Simulation summary

Crystal & Space group & Case & Theory & Remark & Surface energy γ [J/m2] \\
\hline
AlIn$_{6}$ (110) surface & C2/m & 9.6 Å film & r2SCAN+D3(BJ)-ATM & doubtful: it includes the strain energy of another functional's geometry & 0.45 \\
MgGdGa & P-62m & (10-10) surface, 6.3 Å film & MACE-MPA-0 (machine-learned potential) & - & 1.19 \\
SnMg$_{2}$O$_{4}$ (100) surface & Pbam & 5.2 Å film & SevenNet-0 (machine-learned potential) & - & 1.38 \\
wurtzite LiCl (10-10) surface & - & 3.4 Å film & PBE+D3(BJ) & - & 0.32 \\
TiGeO4 & Cmmm & (010) surface, 6.4 Å film & DFT (PBEsol) & - & 0.75 \\
NiCoFe$_{2}$ (110) surface & P4/mmm & 8.1 Å film & MACE-MPA-0 (machine-learned potential) & - & 2.17 \\
ordered Ta$_{0.5}$Nb$_{0.5}$C (11-20) surface & P-6m2 & 3.7 Å film & DFT (PBE) & doubtful: it includes the strain energy of another functional's geometry & 2.19 \\
TaTi (100) surface & Cmmm & 8.1 Å film & PET-MAD-S 1.6 (machine-learned potential) & - & 2.27 \\
RuAl2 & I4/mmm & (110) surface, 8.9 Å film & DFT (PBEsol) & doubtful: it includes the strain energy of another functional's geometry & 1.98 \\
PdSeS (010) surface & Pca2$_{1}$ & 17.6 Å film & DFT (r2SCAN) & - & 0.57 \\
AlBN$_{2}$ (010) surface & Cm & 8.1 Å film & DFT (PBEsol) & - & 1.51 \\
Ir$_{2}$Ru (0001) surface & P-3m1 & 13.4 Å film & PET-OMat-S (machine-learned potential) & - & 2.01 \\